First-principles data

1. amorphous-phase InGaZnO₄, O atom (bonded to 2 In and 1 Ga; 2.87 Å from the defect) at an O vacancy holding two H (charge +2; as one H on metal and a hydroxyl; the missing O was bonded to 2 In and 1 Ga; nearest metals Ga at 1.8 Å, In at 2.1 Å, In at 3.0 Å, Ga at 3.7 Å and Ga at 3.7 Å): r²SCAN (remark: such values missed their lab check; a learned potential made the glass) quadrupole coupling C_Q of ¹⁷O 3.97 MHz, field-gradient asymmetry η 0.22